Calculated properties

MnAuSe4 (P2/m) by DFT (r2SCAN) → d(log moment)/d(log volume) 0.24, B 32.6 GPa
Ta2ZrN (P4/nmm, #129) by DFT (r2SCAN) → bulk elastic modulus 216 GPa